First-principles data

Within harmonic transition-state theory on RPBE//rev-vdW-DF2, the surface reaction SiFI2_ads → SiFI_ads + I_ads on tetragonal MoSi2(110) terminated by both Mo and Si atoms is found to have a log10 of the rate constant of the forward reaction in s⁻¹ at 200 °C of 10.9, a log10 of the rate constant of the forward reaction in s⁻¹ at 300 °C of 11.2, a log10 of the rate constant of the forward reaction in s⁻¹ at 400 °C of 11.4 and a log10 of the site-normalized backward rate constant in s⁻¹ at unit coverages, 300 °C of 12.1.
the reaction Ru(cymene)(chd)* → Ru(cyclo[C(C(CH3)2)CHCHC(CH3)CHCH])(chd)* + H* on Ru(0001) precovered with 7.5 O per nm² (1.59 nm² cell, chd: 1,3-cyclohexadiene, cymene: p-cymene) was studied in harmonic transition-state theory on rev-vdW-DF2 (remark: this method missed its lab check on clean surfaces' barriers; includes a transfer of charge that depends on the cell, and is probably overstated; may be too fast, as any rise to the separated fragments isn't counted), where its log10 of the rate constant of the forward reaction in s⁻¹ at 200 °C equals 7.3, its log10 of the rate constant of the forward reaction in s⁻¹ at 300 °C equals 8.3 and its log10 of the rate constant of the forward reaction in s⁻¹ at 400 °C equals 9.0.
Within harmonic transition-state theory on optB88-vdW//rev-vdW-DF2, the reaction cyclo[CCHCH(O)CHCH]* → CHCCHCHCHO* on Pt(111) (remark: the same calculation in rev-vdW-DF2 missed its lab check on barriers) is found to have a log10 of the rate constant of the forward reaction in s⁻¹ at 200 °C of 6.2, a log10 of the rate constant of the forward reaction in s⁻¹ at 300 °C of 7.5, a log10 of the rate constant of the forward reaction in s⁻¹ at 400 °C of 8.5 and a 300 °C reverse rate constant, log10(k/s⁻¹) of 1.3.
the reaction Mo(PhEt)2* → Mo(PhEt)* + PhEt* on Mo(110) precovered with 4.6 NH per nm² (1.75 nm² cell, PhEt: ethylbenzene) was studied in harmonic transition-state theory on rev-vdW-DF2 (remark: this method missed its lab check on clean surfaces' barriers; the path may rise further; only an estimate, as no saddle converged; may be too fast, as any rise to the separated fragments isn't counted), where its log10 of the rate constant of the forward reaction in s⁻¹ at 200 °C equals 0.4, its log10 of the rate constant of the forward reaction in s⁻¹ at 300 °C equals 2.5 and its log10 of the rate constant of the forward reaction in s⁻¹ at 400 °C equals 4.0.
Within harmonic transition-state theory on RPBE//rev-vdW-DF2, H2* dissociation to 2 H* on Cp/Rh(211) at 2.2 Cp/nm² (in-plane cell area 1.78 nm²) (remark: the layer rearranges into a higher form than its reference, and a lower one may exist; it may split as it lands) is found to have a log10 of the rate constant of the forward reaction in s⁻¹ at 200 °C of 4.7, a log10 of the rate constant of the forward reaction in s⁻¹ at 300 °C of 6.3 and a log10 of the rate constant of the forward reaction in s⁻¹ at 400 °C of 7.4.
Within harmonic transition-state theory on RPBE//rev-vdW-DF2, the reaction Ru(Me-amd)(CO)* → Ru(Me-amd)* + CO* on Al/Ru-terminated RuAl(110) (Me-amd: N,N'-dimethylacetamidinate) is found to have a log10 of the rate constant of the forward reaction in s⁻¹ at 200 °C of 7.9, a log10 of the rate constant of the forward reaction in s⁻¹ at 300 °C of 8.9, a log10 of the rate constant of the forward reaction in s⁻¹ at 400 °C of 9.6 and a log10 of the site-normalized backward rate constant in s⁻¹ at unit coverages, 300 °C of -1.8.
the reaction Ti(N(CH3)2)2Cl2* → Ti(N(CH3)2)2Cl* + Cl* on Si-terminated C54-TiSi2(111) precovered with 7.3 CH3 per nm² (in-plane cell area 1.36 nm²) was studied in harmonic transition-state theory on r²SCAN+rVV10//rev-vdW-DF2 (remark: the same calculation in rev-vdW-DF2 missed its lab check on clean surfaces' barriers; the surface itself rearranges; the layer rearranges into a lower form than its reference; an adsorbed state may be short-lived; the layer has a lower arrangement that the search missed; counts from the reactant's rearranged layer; the top may be too high, as its layer is in a higher form than the reactant's; may include a further rebuilding of the surface; may be too fast, as any rise to the separated fragments isn't counted), where its log10 of the rate constant of the forward reaction in s⁻¹ at 200 °C equals -7.0, its log10 of the rate constant of the forward reaction in s⁻¹ at 300 °C equals -3.9 and its log10 of the rate constant of the forward reaction in s⁻¹ at 400 °C equals -1.7.
dissociation of adsorbed TiF4 into TiF3* and F* on Al-terminated Al3Ti(110) bearing 3.6 CH3CH(CH2)CH3 per nm² (in-plane cell area 1.4 nm²) was studied in harmonic transition-state theory on r²SCAN+rVV10//rev-vdW-DF2 (remark: the same calculation in rev-vdW-DF2 missed its lab check on clean surfaces' barriers; the saddle has no imaginary mode on a rigid slab; the layer rearranges into a higher form than its reference, and a lower one may exist; may be too fast, as any rise to the separated fragments isn't counted), where its log10 of the rate constant of the forward reaction in s⁻¹ at 200 °C equals 4.0, its log10 of the rate constant of the forward reaction in s⁻¹ at 300 °C equals 5.5, its log10 of the rate constant of the forward reaction in s⁻¹ at 400 °C equals 6.7 and its decadic logarithm of the reactive sticking coefficient at 300 °C in the absence of blocking by the layer equals 0.0.
the reaction Si3H8* + Cl* → SiH3SiH2SiH2* + HCl* on Ni-terminated δ-Ni2Si(100) (axes b < a < c) precovered with 5.7 Cl per nm² (in-plane cell area 1.05 nm²) was studied in harmonic transition-state theory on optB88-vdW//rev-vdW-DF2 (remark: the same calculation in rev-vdW-DF2 missed its lab check on clean surfaces' barriers; an adsorbed state may be short-lived; it may split as it lands; the barrier may be too high, as the path starts above the reactants' lowest state; the layer rearranges into a higher form than its reference, and a lower one may exist; close to its periodic image, so may depend on the cell's size), where its log10 of the forward reaction rate per site in s⁻¹ at unit coverages and 200 °C equals -4.4, its log10 of the forward reaction rate per site in s⁻¹ at unit coverages and 300 °C equals -1.5 and its log10 of the forward reaction rate per site in s⁻¹ at unit coverages and 400 °C equals 0.5.
Within harmonic transition-state theory on rev-vdW-DF2, the reaction Ir(MeCp)(cod)* → Ir(cyclo[CCH2CH2CHCHCH2CH2CH])(MeCp)* + H* on Ir(111) precovered with 7.4 O per nm² (1.61 nm² cell, cod: 1,5-cyclooctadiene) (remark: this method missed its lab check on clean surfaces' barriers; includes a transfer of charge that depends on the cell, and is probably overstated; may be too fast, as any rise to the separated fragments isn't counted) is found to have a log10 of the rate constant of the forward reaction in s⁻¹ at 200 °C of 0.8, a log10 of the rate constant of the forward reaction in s⁻¹ at 300 °C of 2.9 and a log10 of the rate constant of the forward reaction in s⁻¹ at 400 °C of 4.3.
Within harmonic transition-state theory on RPBE//rev-vdW-DF2, the reaction cyclo[CH(SiCl)CHCHCHCH]* → (Cp)* + SiCl* on Sc/Si-terminated ScSi(010) (axes c < a < b) (remark: the path may rise further; only an estimate, as no saddle converged) is found to have a log10 of the rate constant of the forward reaction in s⁻¹ at 200 °C of 6.2, a log10 of the rate constant of the forward reaction in s⁻¹ at 300 °C of 7.1 and a log10 of the rate constant of the forward reaction in s⁻¹ at 400 °C of 7.7.
the reaction SiH3CH3* → CH3* + SiH3* on Ni/Si-terminated NiSi(111) precovered with 1.9 (EtCp) per nm² (in-plane cell area 1.54 nm²) was studied in harmonic transition-state theory on r²SCAN+rVV10//rev-vdW-DF2 (remark: the same calculation in rev-vdW-DF2 missed its lab check on clean surfaces' barriers; only an estimate, as no saddle converged), where its log10 of the rate constant of the forward reaction in s⁻¹ at 200 °C equals 2.9, its log10 of the rate constant of the forward reaction in s⁻¹ at 300 °C equals 4.4, its log10 of the rate constant of the forward reaction in s⁻¹ at 400 °C equals 5.4, its log10 of the site-normalized backward rate constant in s⁻¹ at unit coverages, 300 °C equals -6.6 and its decadic logarithm of the reactive sticking coefficient at 300 °C in the absence of blocking by the layer equals -7.8.
SiH3CH3* → SiH2CH3* + H* on CsCl-type RuSi(110), Ru/Si termination, 2.1 C(CH2)3 per nm² precoverage (0.97 nm² cell, tmm: trimethylenemethane) was studied in harmonic transition-state theory on optB88-vdW//rev-vdW-DF2 (remark: the same calculation in rev-vdW-DF2 missed its lab check on clean surfaces' barriers; it may split as it lands), where its log10 of the rate constant of the forward reaction in s⁻¹ at 200 °C equals 9.2, its log10 of the rate constant of the forward reaction in s⁻¹ at 300 °C equals 9.9 and its log10 of the rate constant of the forward reaction in s⁻¹ at 400 °C equals 10.3.
Within harmonic transition-state theory on optB88-vdW//rev-vdW-DF2, the transfer of SiI from adsorbed cyclo[CH(SiI)CHCHCHCH] to the Si-terminated HfSi(210) surface (axes b < c < a) to leave adsorbed cyclopentadienyl (remark: the same calculation in rev-vdW-DF2 missed its lab check on barriers; the saddle has no imaginary mode on a rigid slab) is found to have a log10 of the rate constant of the forward reaction in s⁻¹ at 200 °C of 6.6, a log10 of the rate constant of the forward reaction in s⁻¹ at 300 °C of 7.6, a log10 of the rate constant of the forward reaction in s⁻¹ at 400 °C of 8.2 and a log10 of the site-normalized backward rate constant in s⁻¹ at unit coverages, 300 °C of 5.2.
the elementary step AlHCl* → AlCl* + H* on D0₂₃-type ZrAl3(110) with Al termination was studied in harmonic transition-state theory on rev-vdW-DF2 (remark: this method missed its lab check on barriers), where its log10 of the rate constant of the forward reaction in s⁻¹ at 200 °C equals 11.0, its log10 of the rate constant of the forward reaction in s⁻¹ at 300 °C equals 11.4, its log10 of the rate constant of the forward reaction in s⁻¹ at 400 °C equals 11.8 and its log10 of the site-normalized backward rate constant in s⁻¹ at unit coverages, 300 °C equals 11.9.
Within harmonic transition-state theory on rev-vdW-DF2, Ta(CH3OH)(CH3O)3N* → Ta(CH3O)3N* + CH3OH* on the N-terminated ε-TaN(10-11) surface (remark: this method missed its lab check on barriers) is found to have a log10 of the rate constant of the forward reaction in s⁻¹ at 200 °C of 11.6, a log10 of the rate constant of the forward reaction in s⁻¹ at 300 °C of 12.1, a log10 of the rate constant of the forward reaction in s⁻¹ at 400 °C of 12.5 and a log10 of the site-normalized backward rate constant in s⁻¹ at unit coverages, 300 °C of 3.8.
AlI3* + CuCl* -> AlClI3* + Cu* on Al/Cu-terminated θ CuAl2 (101) was studied in harmonic transition-state theory on optB88-vdW//rev-vdW-DF2 (remark: the same calculation in rev-vdW-DF2 missed its lab check on barriers; the path's real top is probably higher; only an estimate, as no saddle converged; further bonds break past the saddle), where its log10 of the forward reaction rate per site in s⁻¹ at unit coverages and 200 °C equals 7.0, its log10 of the forward reaction rate per site in s⁻¹ at unit coverages and 300 °C equals 7.9, its log10 of the forward reaction rate per site in s⁻¹ at unit coverages and 400 °C equals 8.4 and its log10 of the site-normalized backward rate constant in s⁻¹ at unit coverages, 300 °C equals 11.9.
Within harmonic transition-state theory on rev-vdW-DF2, the dissociation of WO2Cl2* into WO2Cl* and Cl* on the Si-terminated (112) surface of tetragonal WSi2 precovered with 14.5 Si/nm² (in-plane cell area 1.24 nm²) (remark: this method missed its lab check on clean surfaces' barriers; the surface itself rearranges; the search may have missed a lower arrangement of the layer; may be too fast, as any rise to the separated fragments isn't counted) is found to have a log10 of the rate constant of the forward reaction in s⁻¹ at 200 °C of 8.2, a log10 of the rate constant of the forward reaction in s⁻¹ at 300 °C of 8.8 and a log10 of the rate constant of the forward reaction in s⁻¹ at 400 °C of 9.2.
Within harmonic transition-state theory on RPBE//rev-vdW-DF2, the dissociation of adsorbed CHCHNH into adsorbed CHCHN and H on the Co/Si-terminated CoSi2(110) surface is found to have a log10 of the rate constant of the forward reaction in s⁻¹ at 200 °C of -0.1, a log10 of the rate constant of the forward reaction in s⁻¹ at 300 °C of 2.2, a log10 of the rate constant of the forward reaction in s⁻¹ at 400 °C of 3.9 and a log10 of the site-normalized backward rate constant in s⁻¹ at unit coverages, 300 °C of 3.8.
the reaction Al(CH3CH(CH2)CH3)2* → Al(CH3CH(CH2)CH3)* + CH3CH(CH2)CH3* on Al/Cu-terminated η2-CuAl(001) (axes b < c < a) was studied in harmonic transition-state theory on rev-vdW-DF2 (remark: this method missed its lab check on barriers), where its log10 of the rate constant of the forward reaction in s⁻¹ at 200 °C equals 10.2, its log10 of the rate constant of the forward reaction in s⁻¹ at 300 °C equals 10.7, its log10 of the rate constant of the forward reaction in s⁻¹ at 400 °C equals 11.0 and its log10 of the site-normalized backward rate constant in s⁻¹ at unit coverages, 300 °C equals 8.1.
Within harmonic transition-state theory on rev-vdW-DF2, the reaction Hf(CH3O)(MeCp)* → Hf(CH3O)* + (MeCp)* on Hf/N-terminated HfN(100) (remark: this method missed its lab check on barriers) is found to have a log10 of the rate constant of the forward reaction in s⁻¹ at 200 °C of -8.6, a log10 of the rate constant of the forward reaction in s⁻¹ at 300 °C of -4.9, a log10 of the rate constant of the forward reaction in s⁻¹ at 400 °C of -2.3 and a log10 of the site-normalized backward rate constant in s⁻¹ at unit coverages, 300 °C of 6.8.
the reaction Al(CH3CH(CH2)CH3)(CH2CHCH2)* → Al(CH2CHCH2)* + CH3CH(CH2)CH3* on Al-terminated NiAl(100) was studied in harmonic transition-state theory on r²SCAN+rVV10//rev-vdW-DF2 (remark: the same calculation in rev-vdW-DF2 missed its lab check on barriers), where its log10 of the rate constant of the forward reaction in s⁻¹ at 200 °C equals 1.8, its log10 of the rate constant of the forward reaction in s⁻¹ at 300 °C equals 3.6, its log10 of the rate constant of the forward reaction in s⁻¹ at 400 °C equals 4.9 and its log10 of the site-normalized backward rate constant in s⁻¹ at unit coverages, 300 °C equals 1.1.
the reaction SiBrCl* → SiBr* + Cl* on Si-terminated Mo5Si3(110) was studied in harmonic transition-state theory on r²SCAN+rVV10//rev-vdW-DF2 (remark: the same calculation in rev-vdW-DF2 missed its lab check on barriers), where its log10 of the rate constant of the forward reaction in s⁻¹ at 200 °C equals 3.4, its log10 of the rate constant of the forward reaction in s⁻¹ at 300 °C equals 5.0, its log10 of the rate constant of the forward reaction in s⁻¹ at 400 °C equals 6.1 and its log10 of the site-normalized backward rate constant in s⁻¹ at unit coverages, 300 °C equals 1.9.
the Ti(CH3)Cl* fragmentation step giving TiCl* + CH3* on a Ti5Si3(0001) slab with an Si/Ti mixed termination was studied in harmonic transition-state theory on RPBE//rev-vdW-DF2 (remark: the program warned about an electronic state), where its log10 of the rate constant of the forward reaction in s⁻¹ at 200 °C equals 6.0, its log10 of the rate constant of the forward reaction in s⁻¹ at 300 °C equals 7.1, its log10 of the rate constant of the forward reaction in s⁻¹ at 400 °C equals 8.0 and its log10 of the site-normalized backward rate constant in s⁻¹ at unit coverages, 300 °C equals 4.1.